* m-ZrO2, zirconium self-interstitial (Zr_i), charge +3, spin 1/2, about C1 symmetry, nucleus: Zr with 7 O at 2.01 to 2.26 Å, 2.96 Å from the atom with the most spin: r2SCAN on HSE06 geometries (remark: not checked against measurements) quadrupolar coupling constant of ⁹¹Zr -31.9 MHz
* HfZrO4 (space group Pc), fluorine-on-oxygen substitution adjacent to a hydrogen interstitial (F_O–H_i), polar orthorhombic phase, Hf and Zr in alternate (001) planes, charge +1, spin 1/2, on the O site with 1 Hf and 2 Zr at a mean 2.11 Å, about C1 symmetry, nucleus: Zr with 6 O at 2.10 to 2.40 Å and 1 F at 2.20 Å, with the most spin: DD-PBE0 on HSE06 geometries (remark: not checked against measurements; this charge is never the stable one) quadrupolar coupling constant of ⁹¹Zr 21.4 MHz